Computed values

## B20 CoSi (P213), Be substituting for Si, 25% Be
HSE06 results
theoretical HOMO-LUMO energy gap ΔEHL: 0.000 eV
total magnetization of the cell: 2 Bohr magnetons
max. atomic spin moment ms: 0.721 Bohr magnetons

## BaIn2Ga2 (I4/mmm), (100) surface, 9.5 Å film
r²SCAN results
density of states N(E) averaged over approximately EF ± 0.2 eV: 0.537 states/eV per atom

## Sn3PdBa (#107), (100) surface, 9.8 Å film
HSE06 results
theoretical energy gap: 0.00 eV

## Te2Se, sheet
HSE06 results
remark: doubtful
electron affinity: 4.92 eV

## TiZnO3 (#36), (010) surface, 20.5 Å film
HSE06 results
surface formation energy: 0.46 J m-2

## TaMoSi, (010) film, about 12 Å thick ({100} on the underlying tetragonal axes), with Ti for the outermost Ta
HSE06 results
theoretical energy gap: 0.00 eV

## Ta2NiF12 (#2)
LDA+U results
magnetic moment per atom: 0.13 μB per atom

## At (#64), 2D sheet, 2 layers
MGGAC results
VBM depth below vacuum: 6.10 eV